Calculated properties

- Fe3C (P6322), -0.75% biaxial strain in the (0001) plane: SCAN magnetic moment per atom 1.66 μB per atom [experimental value: unstrained Fe3C (cementite, Pnma): saturation moment per atom 1.2 μB (291 K, average per Fe atom at 18 C)]
- Zr2Si3C2Ge3 (#160): MS2 density of states within about 0.2 eV of the Fermi energy 0.533 states/eV per atom
- Mg3Sc2Co2 (#12): BEEF-vdW (remark: doubtful: it includes the strain energy of another functional's geometry) heat of formation -0.10 eV atom⁻¹
- LaZn4Ga2 (#65), at 10 GPa: r2SCAN+SOC density of states within about 0.2 eV of the Fermi energy 0.267 states/eV per atom
- PbMg2Cl6 (#162): DFT-PBEsol CBM effective mass 0.83 m0
- NaLiMgZrSe4 (P2/m), -0.5% uniaxial strain along [100]: DFT-r2SCAN harmonic mean of the directional hole effective masses 0.488 m0, E(ε) − E(0) 0.143 meV per atom, uniaxial stress (tension positive) -0.422 GPa
- MgRh2S4 (#227): vdW-DF2 (remark: without LO-TO splitting) maximum zone-center phonon frequency (no LO-TO splitting) 353 cm-1
- MgFe2Pd9 (#139), I4/mmm order with 56% unlike pairs: MACE-MPA-0 (machine-learned potential) volume 15.1 A^3/atom
- CS2 (P42/mnm), at 4 GPa: optB88-vdW volume 20.1 A^3/atom
- K2BaIrO4 (#119): MACE-MPA-0 (machine-learned potential) heat of formation -1.67 eV atom⁻¹
- KInPo (#11): PET-MAD-S 1.6 (machine-learned potential) modulus of rigidity (Hill average) 10.17 GPa, VRH-averaged elastic modulus E 26.05 GPa, νH 0.281, vL (polycrystal) 2.541 km s⁻¹, polycrystalline transverse sound velocity 1.401 km s⁻¹, Debye temperature from elastic constants 137.3 K
- Mg2V2O7 (P-1), -1% uniaxial strain along [010]: r2SCAN+rVV10 (remark: doubtful: the cell isn't fully relaxed) harmonic mean of the directional hole effective masses 2.500 m0, E(ε) − E(0) 0.458 meV per atom, uniaxial stress (tension positive) -1.020 GPa
- Hf2Sn3S6Se4 (P3m1), at 2 GPa: SCAN+rVV10 volume 22.6 A^3/atom
- NbRu8 (I4/mmm): DFT-r2SCAN calculated electronic band gap 0.00 eV
- Sr4SnGeO8 (#65): LAK (remark: doubtful) harmonic mean of the directional hole effective masses 1.517 m0
- TiIrO3 (#166): PET-OMat-S (machine-learned potential) (remark: without LO-TO splitting) maximum zone-center phonon frequency (no LO-TO splitting) 754 cm-1
- LaBaO2Br (#107): DFT-PBEsol (remark: doubtful) harmonic mean of the directional hole effective masses 3.586 m0
- Y3Ru2Al (P4/mmm), on the lattice of Y3Ru2In: DFT-r2SCAN second-order elastic constant C33 100.1 GPa, second-order elastic constant C44 39.10 GPa, νH 0.277, vL (polycrystal) 4.587 km s⁻¹, polycrystalline transverse sound velocity 2.548 km s⁻¹, Debye temperature from elastic constants 301.8 K
- CaHfSiGeO7 (#1): vdW-DF2 (remark: doubtful: it includes the strain energy of another functional's geometry) heat of formation -3.05 eV atom⁻¹
- LaFe2C2 (I4/mmm): PBEsol+DMFT largest screened d-shell local moment in the paramagnetic phase 0.193 μB, maximum short-time (τ = 0) d-shell moment 1.707 μB, effective mass enhancement 1.250
- TiNbPt3Al3 (#25): DFT-PBEsol volume 15.2 A^3/atom
- V5RhIn2 (#115): SCAN calculated electronic band gap 0.00 eV
- CsAlS2 (C2/c): HLE17 calculated smallest direct gap 4.677 eV
- Zr4Mo2C3 (P3m1): PET-OMat-S (machine-learned potential) heat of formation -0.45 eV atom⁻¹
- Y2NBi (#129), +4.5% shear strain between [100] and [001]: PET-MAD-S 1.6 (machine-learned potential) E(ε) − E(0) 3.109 meV per atom, σ_shear 0.988 GPa
- TiTaO4 (P2/c): MACE-MPA-0 (machine-learned potential) (remark: without LO-TO splitting) maximum zone-center phonon frequency (no LO-TO splitting) 610 cm-1
- TaFeNi2 (P4/mmm): MS1 (remark: doubtful: it includes the strain energy of another functional's geometry) heat of formation -0.22 eV atom⁻¹
- Sc3PSe2 (#15): MACE-MPA-0 (machine-learned potential) lowest optical-branch frequency at the BZ center (negative for an imaginary mode) 90.33 cm-1
- TiFeCoGe (F-43m): DFT-r2SCAN Debye temperature from elastic constants 470.2 K
- GdIn4 (#11): DFT-HSE06 magnetic moment per atom 1.46 μB per atom
- Cs2La2SSe3 (#156): optPBE-vdW second-order elastic constant C13 20.44 GPa, second-order elastic constant C33 57.17 GPa, second-order elastic constant C44 18.21 GPa, νH 0.270, vL (polycrystal) 3.498 km s⁻¹, polycrystalline transverse sound velocity 1.963 km s⁻¹
- Fe5CoZn2 (#55): WC magnetic moment per atom 1.78 μB per atom